{"compound": "(311)-oriented L12 NbRh₃ surface", "system": "5.8 Å slab", "method": "r2SCAN+rVV10", "work function [eV]": 4.31}
{"compound": "Mn5ZnGa2", "space_group": "I4/mmm", "system": "(100) surface, 3.8 Å film", "method": "r2SCAN+SOC", "remark": "doubtful", "work function [eV]": 4.21}
{"compound": "EuC₂ (europium dicarbide)", "space_group": "I4/mmm", "system": "(100) face, 5.7 Å slab", "method": "r2SCAN+SOC", "work function [eV]": 3.21}
{"compound": "(110)-oriented Pd₄Cu₅ surface", "space_group": "I4/mmm", "system": "11.3 Å slab", "method": "HISS", "work function [eV]": 4.66}
{"compound": "ZrB2", "system": "(10-11) film, about 13 Å thick", "method": "v2-sregTM", "work function [eV]": 4.17}
{"compound": "(112̄0)-oriented Y₅CN₄ surface", "space_group": "R3̄m", "system": "3.4 Å slab", "method": "DFT (PBEsol)", "work function [eV]": 2.57}
{"compound": "K2NaZnF6", "system": "(110) film, about 9 Å thick", "method": "PBEsol+D3(BJ)", "work function [eV]": 7.51}
{"compound": "(110)-oriented TaAu₅ surface", "space_group": "C2/m", "system": "5.6 Å slab", "method": "DFT (PBEsol)", "remark": "doubtful: this method may have relaxed the cell to another structure than the given one", "work function [eV]": 4.95}
{"compound": "(100)-oriented Sc₂Au₂Zn₃ surface", "space_group": "C2/m", "system": "13.2 Å slab", "method": "mBEEF", "work function [eV]": 3.83}
{"compound": "ZrGe", "space_group": "Cmcm", "system": "(010) surface, 15.1 Å film", "method": "r2SCAN meta-GGA", "work function [eV]": 3.40}
{"compound": "Pd4Te", "space_group": "Fdd2", "system": "(010) surface, 9.9 Å film", "method": "DFT (PBEsol)", "work function [eV]": 4.65}
{"compound": "VGe₂ (vanadium digermanide)", "space_group": "P6₂22", "system": "(112̄0) face, 6.3 Å slab", "method": "r2SCAN meta-GGA", "work function [eV]": 4.21}
{"compound": "(112̄0)-oriented Zr₄CSb₂As surface", "space_group": "P3̄m1", "system": "7.2 Å slab", "method": "DFT (PBEsol)", "work function [eV]": 4.01}
{"compound": "(110)-oriented TaIrSi surface", "space_group": "Pnma", "system": "9.7 Å slab", "method": "DFT (PBEsol)", "work function [eV]": 4.54}
{"compound": "(112̄0)-oriented BaSrPtGe surface", "space_group": "R3m", "system": "6.6 Å slab", "method": "r2SCAN meta-GGA", "work function [eV]": 2.74}
{"compound": "(100)-oriented Mn₂Fe₃Ni₂ surface", "space_group": "C2/m", "system": "4.9 Å slab", "method": "r2SCAN meta-GGA", "remark": "not the ground state; doubtful", "work function [eV]": 4.41}